Sm₃InC (Pm3̄m) | DFT-PBEsol | atomic volume: 24.7 A^3/atom
Ti₂TaN₃ (P3̄m1) | DFT-r2SCAN | atomic volume: 9.9 A^3/atom